Simulation summary

- aminated monoclinic HfO2(001), with 3.8 bridging NH2 and 3.8 bridging OH per nm², then modified (added HCl: 5.7 per nm²), recoil ejection of Cl from the surface, kick along the outward normal to the Cl atom, which has no covalent bonds to the surface and lies 0.08 Å below the highest atom, 1.06 nm² cell at 0 K, one trajectory after a recoil of 1.248 eV, the departing fragment being the kicked atoms with any ligands that hung on them, less any that have broken away: r2SCAN molecular dynamics (remark: may be off, as the trajectory didn't conserve energy well) local magnetic moment of the ejected fragment (atomic spheres) at 20.8 fs 0.00 Bohr magnetons, local magnetic moment of the ejected fragment (atomic spheres) at 41.8 fs 0.00 Bohr magnetons, local magnetic moment of the ejected fragment (atomic spheres) at 70.3 fs 0.00 Bohr magnetons, local magnetic moment of the ejected fragment (atomic spheres) at 104.8 fs 0.00 Bohr magnetons, local magnetic moment of the ejected fragment (atomic spheres) at 136.3 fs 0.00 Bohr magnetons, local magnetic moment of the ejected fragment (atomic spheres) at 179.8 fs 0.00 Bohr magnetons